First-principles data

Within HSE06, the (11-20) surface of Rb2NaMnH6 (P-3m1) (5.9 Å film) is found to have a calculated electronic band gap of 1.8 eV.

Within LDA, the Sc2Ru3Al(010) surface (#65) (thickness t = 6.6 Å) is found to have a calculated electronic band gap of 0.0 eV.